Calculated properties

compound	symmetry	case	theory	remark	result
SiH3CH3 adsorbed on Si-terminated C54 TiSi2(111) with 8.8 × 10¹⁴ atoms/cm² of predeposited Si	-	simulation cell of 1.36 nm² in the surface plane	rev-vdW-DF2	this method missed its lab check on clean surfaces	adsorption energy E_ads (negative = bound) -0.30 eV
bare RuAl(110)	-	Co atom (bonded to 4 C and Co, and to Ru and Al of the surface) of intact adsorbed dicobalt hexacarbonyl tert-butylacetylene, coverage 1.00 per nm²	PBEsol ΔSCF on r²SCAN+rVV10 geometries	its lab check passed, but had no case like this; partly dissociated, with a bond stretched by over 18%; its calibration, in a metal, may not carry over; at best metastable, as a reacted form is lower; less sure for a transition metal in a compound	E_B(Co 2p3/2) (E_F = 0, calibrated to one experimental line) 778.72 eV
amorphous Ga2O3	-	Ga atom (with a share of the trapped electrons; neighbours O at 1.80, 1.83, 1.85 and 1.88 Å; nearest metal Ga at 2.90 Å; 2.29 Å from the defect) at an O vacancy (charge 0; the missing O was bonded to 4 Ga; nearest metals Ga at 2.0 Å, Ga at 2.1 Å, Ga at 2.3 Å, Ga at 2.3 Å and Ga at 3.1 Å)	r²SCAN	not checked against measurements; a learned potential made the glass; with the core hole its sign may differ	initial-state Ga 1s binding energy relative to the average for gallium in the defect-free film 0.21 eV; initial-state Ga 1s core-level shift (CLS) from the same atom's binding energy in the pristine structure 0.34 eV
amorphous phase of In-Ga-Zn-O with 2:1:1 cation stoichiometry	-	O atom (of a hydroxyl; neighbours Zn at 2.00 Å (which has 4 O), In at 2.26 Å (5 O), In at 2.40 Å (5 O); H at 0.983 Å; 0.98 Å from the defect) at interstitial H (charge +1; as a hydroxyl; nearest metals Zn at 2.6 Å, In at 2.7 Å, In at 3.0 Å, In at 3.0 Å and In at 3.0 Å)	r²SCAN ΔSCF	a learned potential made the glass; includes a lasting rearrangement of the glass; without the cell's charged background, about 0.2 eV higher per unit of positive charge	O 1s core-level shift (CLS) from the mean O binding energy in the pristine film 1.29 eV
c-In2O3	-	defect pair of a Mo atom occupying an In lattice site and a N atom occupying an O lattice site, global-minimum configuration found for each charge state	DD-r²SCAN	not checked against measurements	relaxation volume ΔV_rel of the +2 charge state, Fermi energy at the valence band edge -1.5 Å³; relaxation volume of the defect with charge +2, electron chemical potential at the CBM 9.9 Å³; lowest (most negative or least positive) strain derivative of the formation energy among defect orientations, (001) biaxial tension, charge state +2, Fermi level at the valence band maximum -3 meV/%; largest (most positive) strain derivative of the formation energy among defect orientations, (001) biaxial tension, charge state +2, Fermi level at the valence band maximum 27 meV/%; strain sensitivity of the defect formation energy under [110] uniaxial tensile stress, signed minimum over orientations (q = +2, Fermi level at VBM) -28 meV/%; formation energy change per unit tensile strain under [110] uniaxial stress, highest value over orientations, q = +2, E_F at the valence band maximum 26 meV/%
Al2O3 on InGa3Zn2O8 (both amorphous)	-	O atom (bonded to 4 Al at 1.94 to 2.17 Å; 2.7 Å from the defect's centre; 2.0 Å into the amorphous Al2O3 from the interface) at an O vacancy (charge +2; 1.9 Å into the amorphous Al2O3 from the interface) in a stack	r²SCAN ΔSCF on HSE06 geometries	atoms' shifts narrowly missed their lab check; one small model of the interface	O 1s core-level shift relative to the same atom in the defect-free structure 1.15 eV
4H-SiC	P63mc	defect pair of a Ga atom occupying a Si lattice site and a S atom occupying a C lattice site, 4H polytype, charge 0, spin 1/2, on the hexagonal site of C and the hexagonal site of Si, about C1 symmetry, nucleus: Si with 3 C at 1.84 Å and 1 S at 2.17 Å, 3.62 Å from the atom with the most spin	DD-PBE0 on HSE06 geometries	may not be the lowest state of this charge; the cell is far too small for this state; sensitive to the k-mesh	spin density integrated over the atom's Voronoi cell 0.073 electrons
diamond cubic Si	Fd-3m	defect pair of Sn on a lattice site and Te on a lattice site, total spin moment of 1 μB in the +1 charge state and 0 μB in the 0 charge state	HISS	depends on the cell's size	total mass-weighted distortion ΔQ (+1/0) 0.31 amu^½ Å; max. atomic displacement, +1/0 0.02 Å